Computed values

Task: estimate the PBEsol result for a neutral vanadium antisite on the gallium site in GaNiV (P6₃/mmc) (36-atom cell, from the pure elements) (remark: doubtful).
Answer: formation energy 0.8 eV